HSE06 gives F on O's site next to Ge on Al's site in α-Al2O3 (space group R-3c) (charge -1, spin 1/2, about C1 symmetry, nucleus: O with 4 Al at 1.88 to 1.96 Å, 2.91 Å from the atom with the most spin) (remark: this charge is never the stable one) a ¹⁷O isotropic hyperfine coupling constant of -55.5 MHz, an anisotropic ¹⁷O hyperfine coupling constant b (A∥ = a + 2b) of -5.36 MHz, a CQ(¹⁷O) of 2.65 MHz, an EFG asymmetry parameter η of 0.21, a ∫(ρ↑ − ρ↓) dV over the atom's Voronoi cell of 0.054 electrons and an integrated s spin density inside the atomic PAW sphere of 0.006 electrons.